{"compound": "wurtzite CdSe", "space_group": "P6_3mc", "system": "Si_Se center", "method": "HSE06 hybrid DFT", "nearest-neighbour Si–Cd distance, charge state 0 [Å]": 2.56, "Si off-site displacement, q = 0 [Å]": 0.06, "nearest-neighbour Si–Cd distance, charge state -1 [Å]": 2.51, "Si off-site displacement, q = -1 [Å]": 0.07}